First-principles data

We ran r²SCAN+rVV10 on TeSe3O (space group P1, No. 1) and found that its formation energy per atom is -0.23 eV/atom.

We ran evGW0 from r²SCAN on ZnPSeS2 (space group C2/m, No. 12) and found that its evGW0 direct band gap is 3.58 eV.

When TlCdHfF7 (space group Cmcm, No. 63) is calculated with r2SCAN, the mass per unit volume is 6.53 g/cc, the decomposition energy (negative if stable) is -1 meV/atom and the cohesive energy is 4.78 eV/atom.

When LiAlGeS4 (space group I-4, No. 82) is calculated with r²SCAN+rVV10, the formation energy per atom is -1.00 eV/atom.